A sheet of AlGaTeSe was studied in HSEsol (remark: doubtful: it includes the strain energy of another functional's geometry), where its energy of mixing from Al2TeSe and Ga2TeSe as such sheets equals -2.150 meV/atom.

A sheet of AlGa<sub>5</sub>Te<sub>3</sub>Se<sub>3</sub> was studied in DFT (PBE) (remark: doubtful: the cell and its end members may not have kept one structure), where its energy of mixing from Al2TeSe and Ga2TeSe as such sheets equals 5.381 meV/atom.